compound & symmetry & theory & hyperbolic bandwidth [eV] & average interband ε₂ between 800 and 2500 nm \\
\hline
Sc$_2$PdGa$_9$ & P4/mmm, tetragonal & r2SCAN & 0.00 & 65 \\
YRuZn$_2$ & P2$_1$/m, monoclinic & r2SCAN & 0.00 & 48 \\
Y$_3$Rh$_2$Ga$_3$ & Cmcm, orthorhombic & r2SCAN & 0.00 & 36 \\
CaZn$_4$Al$_2$ & I4/mmm, tetragonal & r2SCAN & 0.00 & 55 \\
Hg$_2$Tl$_7$ & P$\bar{3}$m1, trigonal & r2SCAN & 0.00 & 55 \\
Na4AuTl & Fmmm & r2SCAN & 0.00 & 30 \\
La$_4$Rh$_3$Ga$_{16}$ & P4/mmm, tetragonal & r2SCAN & 0.00 & 36 \\
La$_2$ZnGa & P4/mmm, tetragonal & r2SCAN & 0.00 & 38 \\